formula	symmetry	system	theory	result
ScCuBaTe3	Cmcm	(130)-oriented surface, top layer Cu, then Ba, from the bulk band edges	r²SCAN+rVV10	electron affinity χ 3.45 eV
ZnSiAsP	I212121	(110)-oriented surface, top layer ZnSiP2, then ZnSiAs2, from the bulk band edges	HSE06 hybrid DFT	VBM depth below vacuum 5.65 eV
Co4LaB4	P42/n	(110)-oriented surface, top layer a half layer of La, then B	r2SCAN meta-GGA	outward displacement of the outermost La atoms relative to the slab centre -0.05 angstrom
orthorhombic lanthanum iron oxide	-	(001)-oriented surface, top layer 2 O, then O	r²SCAN+U	γ_surf 1.27 J m-2
In4CdP4Se	R3m	(01-120)-oriented surface, top layer In4CdP4Se, then In4CdP4Se, from the bulk band edges	HSE06 hybrid DFT	electron affinity χ 4.32 eV
orthorhombic TiY2O5	Pnma	yttrium on the titanium site (Y_Ti)	HSE06 hybrid DFT	transition level ε(0/-1) measured from the VBM 0.87 eV; transition level ε(0/-1) measured down from the CBM 4.31 eV
Ni3Mg2P	R-3m	(10-11)-oriented surface, top layer a half layer of Mg, then Ni	r2SCAN meta-GGA	E_vac − EF 4.04 eV
Y0.25Ca0.75B6	Pm-3m	disordered solid solution	r2SCAN meta-GGA	E_f -0.48 eV atom⁻¹